formula & space group & case & method & average volume per atom [A^3/atom] \\
\hline
Cu$_2$Te$_2$Tl & I4/mmm, no. 139 & - & GGA-PBE & 25.4 \\
CuInO & P$\bar{4}$2m, no. 111 & - & MACE-MPA-0 (machine-learned potential) & 17.9 \\
ScAlN2 & Pna21 & - & GGA-PBE & 12.4 \\
F$_5$InOSb & C2/m, no. 12 & - & SevenNet-0 (machine-learned potential) & 15.8 \\
InK$_2$Tl & F$\bar{4}$3m, no. 216 & - & PET-OMat-S (machine-learned potential) & 34.9 \\
In$_2$MoO$_6$ & P4$_2$/mnm, no. 136 & - & r²SCAN & 12.3 \\
GeSi$_2$ & Imma, no. 74 & at 3 GPa & GFN1-xTB (tight binding) & 21.9 \\
V2Se8I & I422 & - & PET-MAD-S 1.6 (machine-learned potential) & 26.9 \\